| Crystal | Space group | Functional | Result |
|---|---|---|---|
| hexagonal LuRe2 | P6_3/mmc | r²SCAN | Lu 5d orbital occupancy per atom 2.3; lutetium 5d band centre (filled states only, Fermi level at zero) -2.48 eV; Lu 4f orbital occupancy per atom 14; lutetium 4f band centre (filled states only, Fermi level at zero) -4.14 eV; Re 5d orbital occupancy per atom 5.9; rhenium 5d band centre (filled states only, Fermi level at zero) -2.92 eV |
| orthorhombic Sr3GaSn2 | Pnma | r²SCAN | Sn 5p orbital occupancy per atom 3.7; tin 5p band centre (filled states only, Fermi level at zero) -1.55 eV |
| trigonal Mg4Pd2Ag3 | P-3m1 | r²SCAN | Pd 4d orbital occupancy per atom 9.7; palladium 4d band centre (filled states only, Fermi level at zero) -2.96 eV; Ag 4d orbital occupancy per atom 9.9; silver 4d band centre (filled states only, Fermi level at zero) -5.29 eV |
| Ti3Ni4Sb4 | I-42m | r²SCAN | Ti 3d orbital occupancy per atom 2.9; occupied Ti 3d band center relative to the valence band maximum -1.84 eV; Ni 3d orbital occupancy per atom 8.9; occupied Ni 3d band center relative to the valence band maximum -2.15 eV; Sb 5s orbital occupancy per atom 1.6; occupied Sb 5s band center relative to the valence band maximum -9.81 eV |